## Pd2LaGe2 [I4/mmm], under uniaxial strain of -4.5% in the [001] direction
SevenNet-l3i5 (machine-learned potential) results
elastic strain energy: 6.694 meV atom⁻¹
σ_uniaxial (tensile > 0): -2.366 GPa

## AlInP2 [P3m1], under biaxial strain of +0.5% in the (0001) plane
PBE results
elastic strain energy: 0.545 meV atom⁻¹
average in-plane stress (tensile positive): 0.743 GPa

## rutile (titanium(IV) oxide), under biaxial strain of +1.5% in the (110) plane
LDA results
elastic strain energy: 8.464 meV atom⁻¹
average in-plane stress (tensile positive): 9.069 GPa

## Al3NP2 [C222], +1% uniaxial strain along [100]
PBEsol results
elastic strain energy: 0.557 meV atom⁻¹
σ_uniaxial (tensile > 0): 1.125 GPa